1. clean NiAl(110) slab, surface Ni atom (bonded to 6 Al and 3 Ni, and to N of the adsorbate; level with the adsorbate-free surface's top heavy atom) beside reacted N2O (split into N2 (on Ni) and O (on Al and Ni)), 1.08 nm⁻² coverage: r2SCAN on r2SCAN+rVV10 geometries (remark: other products may be lower) ground-state QTAIM charge of Ni -1.07 e, Q_Bader of Ni (final state, incl. core-hole charge) -0.43 e
2. clean NiSi(010) surface (indexed in Pnma with b as the shortest axis), surface Ni atom (bonded to H and 4 Si, and to Ge of the adsorbate; 0.1 Å above the adsorbate-free surface's top heavy atom) beside reacted GeH4 (split into GeH3 (on Ni and Si) and H (on Si)), 0.89 nm⁻² coverage: r2SCAN on r2SCAN+rVV10 geometries (remark: the thin slab distorts; the surface is metastable, as it has a lower form; other products may be lower) ground-state QTAIM charge of Ni -0.41 e, Q_Bader of Ni (final state, incl. core-hole charge) -0.03 e